CaPd2Si2 (P4/nmm) by r2SCAN → average atomic basin volume of calcium from Bader analysis 13.2 Å³, average atomic basin volume of palladium from Bader analysis 21.2 Å³, average atomic basin volume of silicon from Bader analysis 15.8 Å³